When KLa₂Sc₂Ru₂As₂O₅ (space group I4/mmm, tetragonal) is calculated with linear response in r²SCAN, the electron-phonon interaction constant λ is 0.20.
We ran linear response in r²SCAN on In₃O (space group P3̄m1, trigonal) (spin-orbit: if heavy) and found that its electron-phonon interaction constant λ is 1.22.
We ran linear response in r²SCAN on TcRu (space group Pmma, orthorhombic) (spin-orbit: if heavy) and found that its electron-phonon interaction constant λ is 0.66.
We ran linear response in r²SCAN on V6CoAl (space group Pm-3) (spin-orbit: if heavy) and found that its electron-phonon interaction constant λ is 0.94.
When Sc₄S₃ (space group R3̄m, rhombohedral) (spin-orbit: if heavy) is calculated with linear response in r²SCAN, the electron-phonon interaction constant λ is 0.35.
When Y₃AlO (space group Pm3̄m, cubic) (spin-orbit: if heavy) is calculated with linear response in r²SCAN, the electron-phonon interaction constant λ is 0.44.
When V3BC2 (space group Cmcm) (spin-orbit: if heavy) is calculated with linear response in r²SCAN, the electron-phonon interaction constant λ is 0.48.
We ran linear response in r²SCAN on Zr3Zn (space group Pm-3n) (spin-orbit: if heavy) and found that its electron-phonon interaction constant λ is 0.67.
When Ho4Sb3 (space group I-43d) is calculated with linear response in r²SCAN, the electron-phonon interaction constant λ is 0.60.
When Mo₇Tc (space group Im3̄m, cubic) (spin-orbit: if heavy) is calculated with linear response in r²SCAN, the electron-phonon interaction constant λ is 0.83.
When Nb2ReB2 (space group P4/mbm) is calculated with linear response in PBEsol, the electron-phonon interaction constant λ is 0.41.
When Ti₄VC₅ (space group I4/m, tetragonal) (spin-orbit: if heavy) is calculated with linear response in r²SCAN, the electron-phonon interaction constant λ is 0.45.
When W₉C₄ (space group R32, rhombohedral) is calculated with linear response in r²SCAN, the electron-phonon interaction constant λ is 0.62.
When Ti3NbN4 (space group P3m1) is calculated with linear response in r²SCAN, the electron-phonon interaction constant λ is 0.68.
We ran linear response in r²SCAN on Zr₆N₅ (space group I4/mmm, tetragonal) and found that its electron-phonon interaction constant λ is 1.21.
We ran linear response in PBEsol on NaC6 (space group R-3m) and found that its electron-phonon interaction constant λ is 0.78.
When MoB₄ (space group R3̄m, rhombohedral) (spin-orbit: if heavy) is calculated with linear response in r²SCAN, the electron-phonon interaction constant λ is 0.31.
When Sc2NbC2Se (space group P-3m1) (spin-orbit: if heavy) is calculated with linear response in r²SCAN, the electron-phonon interaction constant λ is 0.47.
When ScNb₃N₃ (space group Pm3̄m, cubic) (spin-orbit: if heavy) is calculated with linear response in r²SCAN, the electron-phonon interaction constant λ is 0.49.
We ran linear response in r²SCAN on Ti₄ZnB₆ (space group Cmmm, orthorhombic) and found that its electron-phonon interaction constant λ is 0.21.
We ran linear response in r²SCAN on NiBe₃ (space group P2₁/m, monoclinic) and found that its electron-phonon interaction constant λ is 0.39.
When Ti3Pt3GaGeSi (space group Cm) is calculated with linear response in r²SCAN, the electron-phonon interaction constant λ is 0.29.
When Nb6GaGe (space group Pm-3) is calculated with linear response in r²SCAN, the electron-phonon interaction constant λ is 2.57.
When Ti₂NbC₃ (space group P3̄m1, trigonal) (spin-orbit: if heavy) is calculated with linear response in r²SCAN, the electron-phonon interaction constant λ is 0.51.